Simulation summary

Tl2ZnO4 (No. 227) (ion: O, by: vacancy, directions: 3) was studied in a learned potential (on structures that it relaxed and DFT didn't), where its migration barrier for O by vacancies in all three directions, by a learned potential equals 1.18 eV.